Calculated properties

- Si substituting for Ru in amorphous Ru$_{46}$W$_{28}$N$_{26}$, sample mean, one value per site: RPBE on r²SCAN geometries (remark: not checked against measurements; a learned potential made the glass; some hops differ from the host atom's; only 1 site gave a value; sites were chosen for an easy hop of the host's atom) binding energy to a neighboring Ru vacancy (positive = attractive) 0.30 eV, relative activation energy for vacancy hopping vs Ru (barrier difference less binding) -1.27 eV
- In substituting for Ru in amorphous Ru$_{72}$B$_{28}$, sample mean, one value per site: PBEsol on r²SCAN geometries (remark: not checked against measurements; a learned potential made the glass; some hops differ from the host atom's; sites were chosen for an easy hop of the host's atom) binding energy to a neighboring Ru vacancy (positive = attractive) 0.63 eV
- Nb on Ru's site in amorphous Ru80P20, mean over sites: RPBE on r²SCAN geometries (remark: not checked against measurements; a learned potential made the glass; sites were chosen for an easy hop of the host's atom) binding energy to a neighboring Ru vacancy (positive = attractive) 0.19 eV, energy barrier for hopping into an adjacent Ru vacancy 0.43 eV